DFT results

Formula & Symmetry & Functional & Remark & Formation energy [eV/atom] \\
\hline
In$_5$AuS$_4$Se$_4$ & P$\bar{4}$2m & DFT (LDA) & doubtful: it includes the strain energy of another functional's geometry & -0.47 \\
Hf2Nb2C3 & C2/m & PET-MAD-S 1.6 (machine-learned potential) & - & -0.90 \\
Ni3GeSe4 & Pc & MACE-MPA-0 (machine-learned potential) & - & -0.21 \\
IrNiCo$_8$ & P3m1 & DFT-r2SCAN & doubtful: it includes the strain energy of another functional's geometry & 0.04 \\
PbGe3O8 & C2/m & WC & doubtful: it includes the strain energy of another functional's geometry & -1.46 \\
TiZr$_2$S$_2$Se$_4$ & P3m1 & MACE-MPA-0 (machine-learned potential) & doubtful: it includes the strain energy of another functional's geometry & -1.30 \\
In$_2$CuNaSe$_4$ & I$\bar{4}$2m & DFT-r2SCAN & - & -0.75 \\
InSc$_6$AlN$_8$ & C2/m & DFT (LDA) & doubtful: it includes the strain energy of another functional's geometry & -1.87 \\
WMo$_3$Ni$_4$Se$_{16}$ & C2 & BEEF-vdW & - & -0.19 \\
SnPb$_2$SiP$_4$ & I$\bar{4}$ & MS0 & - & 0.12 \\
platinum monocarbide & R$\bar{3}$m & rev-vdW-DF2 & - & 1.09 \\
Pd3Ni3Ag2AuGa6 & R3 & DFT-HSE06 & - & -0.36 \\
Ga$_2$NiCo$_4$Ru & R$\bar{3}$m & SevenNet-l3i5 (machine-learned potential) & - & -0.06 \\
Ga$_2$Al$_2$InN$_3$As$_2$ & Cm & DFT-PBEsol & - & -0.42 \\
TaOF$_2$ & P4/mmm & DFT-r2SCAN & - & -2.97 \\
Ti4Se5S3 & Pm & rVV10 & - & -1.21 \\
Sc2Ru6B & Fm-3m & LAK & doubtful: it includes the strain energy of another functional's geometry & -0.28 \\
Cd6Be2Se5Te3 & P3m1 & GAM & - & -0.28 \\
ZnHg$_2$Cd$_2$Se$_5$ & I$\bar{4}$m2 & DFT-r2SCAN & - & -0.55 \\
Si$_4$NbC$_3$N$_2$ & R$\bar{3}$m & DFT-r2SCAN & - & -0.02 \\
Zr$_3$Te$_2$Se & R32 & DFT-HSE06 & - & -1.22 \\
Ga$_3$Co$_4$Mn & Pmmm & MS-B86bl & doubtful: it includes the strain energy of another functional's geometry & -0.32 \\
Y2AuMg & Fm-3m & rev-vdW-DF2 & - & -0.44 \\
Mn$_3$V$_3$Sb$_2$ & R32 & SevenNet-l3i5 (machine-learned potential) & - & -0.13 \\
Sn$_3$SiC & Cm & DFT-r2SCAN & - & 0.51 \\
Cu2CrS4 & I-42m & r²SCAN+rVV10 & - & -0.48 \\
Ni$_3$Pt$_2$CoSi$_6$ & P4mm & DFT-HSE06 & doubtful: it includes the strain energy of another functional's geometry & -0.50 \\
Pb$_5$C$_2$Ge$_3$ & R3m & DFT-r2SCAN & - & 0.84 \\
AlRu$_5$Mo$_4$ & P4/mmm & TM & doubtful: it includes the strain energy of another functional's geometry & -0.07 \\
Sm$_6$O$_6$TeS$_2$ & P$\bar{3}$1m & DFT-PBEsol & - & -2.79 \\
MgLa3O & Pmmm & DFT-r2SCAN & - & -1.22 \\
In$_4$Au$_4$TeSe$_7$ & Pm & DFT-PBEsol & - & -0.29 \\